First-principles data

[PBEsol] AsCuIn2S2 in I-4m2, No. 119, cell parameters taken from CuIn2SbS2 (remark: doubtful: differences from other cells or methods may come from unequal k-meshes, smearings or other settings): lowest Γ-point phonon frequency excluding acoustic modes (imaginary reported as negative) = 51.24 cm-1
[LDA] Ga2SeS, sheet: lowest Γ-point phonon frequency excluding acoustic modes (imaginary reported as negative) = 61.61 cm-1
[LDA] molybdenum disulfide (MoS2), 2D sheet, biaxial in-plane strain ε = +4.5%: lowest Γ-point phonon frequency excluding acoustic modes (imaginary reported as negative) = 274.7 cm-1
[PBE] CuFPSn in P4/mmm, No. 123: lowest Γ-point phonon frequency excluding acoustic modes (imaginary reported as negative) = -42.54 cm-1
[EAM (force field)] NiCuAl in Pmmm: lowest Γ-point phonon frequency excluding acoustic modes (imaginary reported as negative) = -79.71 cm-1
[SevenNet-l3i5 (machine-learned potential)] ordered InGa0.5Al0.5O3 in P-6m2, No. 187, at p = 9 GPa: lowest Γ-point phonon frequency excluding acoustic modes (imaginary reported as negative) = 88.28 cm-1
[SevenNet-l3i5 (machine-learned potential)] barium indium niobate (Ba2InNbO6) in P4/mmm, No. 123, +2% (001) biaxial strain: lowest Γ-point phonon frequency excluding acoustic modes (imaginary reported as negative) = -281.2 cm-1
[PET-MAD-S 1.6 (machine-learned potential)] lanthanum copper oxysulfide (LaCuOS) in P4/nmm, No. 129: lowest Γ-point phonon frequency excluding acoustic modes (imaginary reported as negative) = 60.78 cm-1